formula  system  functional  remark  std. dev. over samples of E_f at the most stable site, charge +2 [eV]  std. dev. over samples of E_f at the most stable site, charge 0 [eV]
an O vacancy in amorphous InGaZnO4 (cooled at 270 K/ps)  Fermi level at the conduction band minimum, against ½O2  HISS  a learned potential made the glass; not checked against measurements  0.32  0.25